{"compound": "W(CO)6 on Si(100)-(2×1) bearing an OH–H pair on every dimer in the same-side (non-alternating) arrangement along the row", "system": "molecular adsorbate, areal density 0.85 nm⁻²", "method": "RPBE-D3//r2SCAN+rVV10", "remark": "not checked against measurements", "adsorption energy (negative if bound) [eV]": -0.44}
{"compound": "alpha-quartz O2Si", "space_group": "P3_221, No. 154", "system": "defect pair of arsenic at the silicon position and hydrogen in an interstitial position, μ_tot(q = +1) = 1 μB, μ_tot(q = 0) = 0 μB, q = 0 in a metastable atomic configuration", "method": "DD-r2SCAN", "remark": "one charge is never the lowest (negative U); such values missed their lab check", "ΔE_rel at q = +1, initial geometry q = 0 [eV]": 1.75, "Huang–Rhys S of the final charge state +1 after a vertical transition at the geometry of charge state 0": 60, "effective phonon energy at charge +1, +1/0 configuration coordinate [meV]": 25, "ΔE_rel at q = 0, initial geometry q = +1 [eV]": 2.10, "Huang–Rhys S of the final charge state 0 after a vertical transition at the geometry of charge state +1": 81, "effective phonon energy at charge 0, +1/0 configuration coordinate [meV]": 23}